Computed values

| formula | symmetry | theory | result |
|---|---|---|---|
| rhombohedral MnSc<sub>2</sub>SnO<sub>6</sub> | R3 | r²SCAN+U | net magnetic moment μ 0.00 μB per atom |
| monoclinic PbBiO(AsO<sub>4</sub>) | C2/m | r²SCAN | mean Pb Bader volume 20.9 Å³; mean Bi Bader volume 19.0 Å³; mean As Bader volume 7.7 Å³; mean O Bader volume 14.6 Å³ |
| β-CsBiS<sub>2</sub> | - | r²SCAN+rVV10 | band gap pressure coefficient 22.4 meV/GPa; theoretical slope of E<sub>g</sub> versus the natural logarithm of volume -0.46 eV; theoretical logarithmic volume derivative of the minimum direct bandgap -1.23 eV; bulk modulus under hydrostatic loading 20.6 GPa |
| monoclinic BaMg<sub>3</sub>Ag<sub>2</sub> | C2/m | r²SCAN | Fermi-level DOS projected onto Ba 5d orbitals (per eV per Ba atom) 0.97; Fermi-level DOS projected onto Ag 4d orbitals (per eV per Ag atom) 0.030 |